Computed values

[rev-vdW-DF2 on r²SCAN+rVV10 geometries] vitreous Ta3N5, reaction Ta-N + NH3 → Ta-NH2 + H-N of one molecule with one Ta-N bond, at the bond giving the lowest saddle point located (remark: barely checked against measurements; a learned potential made the glass; probably about 0.2 eV too low, to judge by coupled cluster on molecules; the search is unsure in glasses with a metal; the molecule may have easier ways to react; the attacked bond doesn't fully break; includes the molecule's move from another atom, where it may react more easily): energy barrier relative to the most stable pre-reaction complex at the bond = 0.54 eV